| formula | symmetry | case | method | result |
|---|---|---|---|---|
| IrNiAg<sub>5</sub> | Cm, No. 8 | - | DFT (LDA) | DOS near E<sub>F</sub> (about ±0.4 eV) 0.820 states/eV per atom |
| HfTaSe<sub>3</sub>Te | P3m1, No. 156 | neutral Se-site vacancy (V<sub>Se</sub>) (site 3 of 3), calculated in a cell of 24 atoms | r2SCAN+D3(BJ) | DOS near E<sub>F</sub> (about ±0.4 eV) 0.371 states/eV per atom |
| Fe<sub>6</sub>Co<sub>5</sub>NiPt<sub>2</sub> | Amm2, No. 38 | - | DFT-r2SCAN | DOS near E<sub>F</sub> (about ±0.4 eV) 0.659 states/eV per atom; spin polarisation in the vicinity of the Fermi level -60.54 %; maximum spin magnetic moment on a single atom 3.131 Bohr magnetons; ΔH<sub>mix</sub> relative to Fe<sub>3</sub>Co<sub>3</sub>Pt (I4mm) and Fe<sub>3</sub>Ni<sub>3</sub>Pt (I4mm) 15.15 meV atom⁻¹ |
| SrPd3CuB | P6/mmm, hexagonal | V(B)^{0}, 36-atom cell | DFT-PBEsol | DOS near E<sub>F</sub> (about ±0.4 eV) 0.283 states/eV per atom |
| La<sub>2</sub>YAg<sub>6</sub>Al<sub>6</sub> | Fmmm, No. 69 | - | DFT-PBEsol | DOS near E<sub>F</sub> (about ±0.4 eV) 0.556 states/eV per atom; ΔH<sub>mix</sub> relative to YAg<sub>2</sub>Al<sub>2</sub> (I4/mmm) and LaAg<sub>2</sub>Al<sub>2</sub> (I4/mmm) 0.399 meV atom⁻¹ |
| Zr3In2Al | P4/mmm | Sn substituting for Al, 1 in 4 | DFT-r2SCAN | DOS near E<sub>F</sub> (about ±0.4 eV) 0.600 states/eV per atom |
| La<sub>2</sub>Zn<sub>5</sub>Al<sub>3</sub> | P-4m2, No. 115 | neutral He interstitial (He<sub>i</sub>), calculated in a cell of 30 atoms | DFT-PBEsol | DOS near E<sub>F</sub> (about ±0.4 eV) 0.388 states/eV per atom |
| Na<sub>6</sub>FeS<sub>4</sub> | P6<sub>3</sub>mc, No. 186 | Cu substitutional on Fe (Cu<sub>Fe</sub>), sublattice concentration 1/4 | DFT-PBEsol | DOS near E<sub>F</sub> (about ±0.4 eV) 0.259 states/eV per atom; spin polarisation in the vicinity of the Fermi level -87.87 %; net μ<sub>spin</sub> per cell 13 Bohr magnetons; maximum spin magnetic moment on a single atom 3.266 Bohr magnetons |
| MgZrCo<sub>4</sub> | F-43m, No. 216 | neutral Co-site vacancy (V<sub>Co</sub>), calculated in a cell of 24 atoms | DFT-r2SCAN | DOS near E<sub>F</sub> (about ±0.4 eV) 0.818 states/eV per atom; spin polarisation in the vicinity of the Fermi level -43.14 %; maximum spin magnetic moment on a single atom 1.675 Bohr magnetons |
| HfZrAsP | P-3m1, No. 164 | - | DFT-PBEsol | DOS near E<sub>F</sub> (about ±0.4 eV) 0.257 states/eV per atom |
| TaCo<sub>2</sub>Ni | P4/mmm, No. 123 | neutral Ni-on-Ta antisite (Ni<sub>Ta</sub>), calculated in a cell of 32 atoms | DFT-r2SCAN | DOS near E<sub>F</sub> (about ±0.4 eV) 0.491 states/eV per atom; spin polarisation in the vicinity of the Fermi level -74.23 %; net μ<sub>spin</sub> per cell 11.75 Bohr magnetons; maximum spin magnetic moment on a single atom 1.050 Bohr magnetons |
| TaMo | I4/mmm, No. 139 | Nb substitutional on Ta (Nb<sub>Ta</sub>) (8-fold site), sublattice concentration 1/16 | DFT-PBEsol | DOS near E<sub>F</sub> (about ±0.4 eV) 0.645 states/eV per atom |
| Mg<sub>15</sub>Y | P-6m2, No. 187 | Li substitutional on Mg (Li<sub>Mg</sub>) (site 5 of 5), sublattice concentration 1/30 | MS-PBEl | DOS near E<sub>F</sub> (about ±0.4 eV) 0.465 states/eV per atom |
| Mg<sub>2</sub>Pd<sub>3</sub>Sn<sub>3</sub> | P6<sub>3</sub>/mcm, No. 193 | Li substitutional on Mg (Li<sub>Mg</sub>), sublattice concentration 1/8 | rMS-RPBEl | DOS near E<sub>F</sub> (about ±0.4 eV) 0.338 states/eV per atom |
| TiNb<sub>2</sub>Ru<sub>6</sub>Al<sub>3</sub> | I4/mmm, No. 139 | neutral Ru-on-Nb antisite (Ru<sub>Nb</sub>), calculated in a cell of 24 atoms | DFT-HSE06 | DOS near E<sub>F</sub> (about ±0.4 eV) 0.357 states/eV per atom |
| Ti<sub>4</sub>Nb<sub>4</sub>Si<sub>5</sub>Ge<sub>3</sub> | Pm, No. 6 | neutral Ge-site vacancy (V<sub>Ge</sub>) (site 2 of 3), calculated in a cell of 32 atoms | HSEsol | DOS near E<sub>F</sub> (about ±0.4 eV) 0.473 states/eV per atom |